Calculated properties

Within r²SCAN, ZrMo$_2$N$_4$ (Cmc2$_1$, #36) is found to have a density ρ of 7.10 g/cc, an energy relative to competing phases of -106 meV per atom, an atomisation energy per atom of 6.24 eV/atom and a total density of states (TDOS) at E$_F$ of 0.03 per eV per atom.
ScFe4Al8 (I4/mmm) was studied in r²SCAN, where its density ρ equals 4.38 g/cc, its energy relative to competing phases equals -32 meV per atom, its atomisation energy per atom equals 4.33 eV/atom and its total density of states (TDOS) at E$_F$ equals 0.44 per eV per atom.
Ti$_2$Fe$_3$P (P6$_3$/mmc, #194) was studied in r²SCAN, where its density ρ equals 6.43 g/cc, its energy relative to competing phases equals 63 meV per atom, its atomisation energy per atom equals 5.01 eV/atom and its total density of states (TDOS) at E$_F$ equals 0.48 per eV per atom.
Within derived from the RPA on the volume (on r2SCAN's orbitals), Th$_2$NiC (Cmcm, #63) is found to have a RPA partial density of Th of 9.43 g/cc.
TaN (P$\bar{6}$2m, #189) was studied in r²SCAN, where its elongation at peak tensile stress equals 32 % and its ideal tensile strength in the [001] direction equals 79.3 GPa.
Within r²SCAN, La$_2$FeGa$_6$ (Fm$\bar{3}$m, #225) is found to have a B$_0$ of 76 GPa.
Within r²SCAN, Ba$_2$MnAlN$_3$ (P$\bar{1}$, #2) is found to have a largest atom-resolved magnetic moment of 3.59 μ_B, a saturation magnetization of 0.00 T and a magnetic energy difference ΔE = E$_{other}$ − E$_{FM}$ (lowest-energy other order) of -199 meV per magnetic atom.
Within r²SCAN, Nb$_4$Si (P4/nmm, #129) is found to have a formation energy of -0.25 eV/atom.
Within r²SCAN, Cs$_{35}$Au$_{36}$ (Pmm2, #25) is found to have a density ρ of 6.89 g/cc, an energy relative to competing phases of 2 meV per atom, an atomisation energy per atom of 2.43 eV/atom and a total density of states (TDOS) at E$_F$ of 0.02 per eV per atom.
CuAlSnF7 (P1) was studied in r2SCAN+rVV10, where its average volume per atom equals 12.1 Å^3/atom.
The (11$\bar{2}$1) facet of NaAgF$_2$ (P3m1, #156) was studied in r²SCAN (remark: perhaps lowered by a distortion), where its specific surface energy equals 0.41 J/m^2.
AgAlO$_2$ (Fmmm, #69) was studied in an optimally tuned hybrid (PBE-based, with a spin-orbit correction), where its offset of the lowest direct gap above the band gap, calculated with the optimally tuned hybrid equals 0.32 eV.
La2CuO4 (Cmce) (transition: Néel) was studied in HSE06 fit to orders, where its mean-field Néel temperature T_N from HSE06 energy mapping equals 588 K, its θ$_{CW}$ (HSE06, fit to magnetic configurations) equals -713 K, its magnon bandwidth from HSE06 energy mapping equals 315 meV and its spin-wave velocity v$_{sw}$ from exchange constants fitted to magnetic orders in HSE06 equals 120.6 km s⁻¹.
Within r²SCAN, CoNi4GeTe2 (R-3m) is found to have an energy gain ΔE of the spin-spiral (SS) state vs. the lowest collinear state of 0.0 meV per magnetic atom, a twist rate of the spin spiral of 0 ° per nm and a canting angle from collinear alignment of the spin spiral's closest spins that rotate relative to each other of 0.00 °.
Within r2SCAN+rVV10, Bi$_2$FeTe$_5$ (P2$_1$/c, #14) is found to have a total magnetic moment per atom of 0.00 μB per atom.
Within r2SCAN+rVV10, Fe$_2$Au$_5$As$_3$ (Pm, #6) (remark: the magnetic order is undecided) is found to have a total magnetic moment per atom of 0.19 μB per atom.
GeS$_3$ (P2$_1$2$_1$2$_1$, #19) was studied in r²SCAN, where its density ρ equals 2.80 g/cc and its atomisation energy per atom equals 3.39 eV/atom. When GeS3 (amorphous) is measured, the density is 2.5 g/cm³.
Within the RPA on two polymorphs, anatase TiO2 (I41/amd) is found to have a RPA correction to the energy relative to the starting structure of 0.0 meV per atom and an energy with respect to the starting phase in the random-phase approximation of 0.0 meV per atom.
NiFeHfO$_5$ (P$\bar{1}$, #2) was studied in r2SCAN+U, where its density ρ equals 6.68 g/cc and its energy relative to competing phases equals 192 meV per atom.
Within HSE06, hexagonal antiperovskite Ba$_3$SbN is found to have a computed E$_g$^dir of 1.48 eV.
Within r²SCAN, Zr$_7$CN$_8$ (P$\bar{1}$, #2) is found to have a B$_0$ of 186 GPa.
NaLiPdSe$_2$ (Cmc2$_1$, #36) was studied in HSE06, where its computed E$_g$^dir equals 2.08 eV.
Ge$_4$As$_2$S (R$\bar{3}$m, #166) was studied in r2SCAN+rVV10, where its G-modulus equals 47 GPa and its E-modulus equals 114 GPa.
LiBiPo$_2$ (R$\bar{3}$m, #166) was studied in r2SCAN+rVV10, where its B$_0$ equals 33 GPa.